According to transition-state theory on rev-vdW-DF2//r²SCAN+rVV10, the reaction [C6H6N]* + RuCp2 → C5H5* + [C6H6N]Ru(C5H5) (RuCp2 = bis(cyclopentadienyl)ruthenium) at a full inhibitor layer of aniline (bound by aniline → C6H6N* + ½ H2; 5.4 per nm²), less one molecule per cell, on clean (111) surface of copper (1.48 nm² periodic slab, gas held at 10 Pa) (remark: not checked against measurements; a higher saddle may lie on the way; a lower path may exist; an inhibitor lifts off the surface, over an unknown barrier; from a constrained structure, not a true saddle; with estimated vibrations) has a log₁₀ of the net reaction rate per surface site (s⁻¹) at 150 °C, side reactions ignored of -42.9, a log₁₀ of the net reaction rate per surface site (s⁻¹) at 250 °C, side reactions ignored of -34.7 and a log₁₀ of the net reaction rate per surface site (s⁻¹) at 350 °C, side reactions ignored of -29.0. At the r²SCAN+rVV10 level, the etch step HF(g) → F (on 1 Zr) + H (on 1 O) (HF splitting its H-F bond, starting over Zr and O) on hydroxylated monoclinic ZrO2(-111), with 4.5 bridging OH per nm² (A_cell = 1.33 nm²) shows a vacuum-aligned HOMO level of the starting slab of -6.52 eV, a LUMO level of the slab before the etch step (E_vac = 0) of -2.10 eV and an outward supercell dipole with surface-bound products minus that of the starting surface of -0.14 e Å. According to CCSD(T)//PBE0-D3(BJ), the gas-phase reaction NbBr5 → NbBr4 + Br (remark: not checked against measurements) has a ΔH_298K of reaction of 207.6 kJ/mol. According to r²SCAN-D4/SMD//B3LYP-D4, the breaking of the Hf-O bond by H3PO4(aq) in hafnium silicate modeled as the cluster HfF3-OSi(OH)3 (1 M etchant, 3 more waters treated explicitly, bond from the metal to the incoming group forms first) (remark: this method missed its lab check; in ωB97M-V/SMD it lies below a neighboring minimum, so is no barrier from that side; includes the metal's uptake of water; the metal may hold too few waters; forms with a further bridge, which can be much lower, were left out) has a G(TS2) − G(separated reactants) for H transfer at 25 °C of -59.9 kJ/mol.